Simulation summary

Ti₆NbWFe₄ intermetallic [No. 139]; PET-OMat-S (machine-learned potential); compression modulus 172 GPa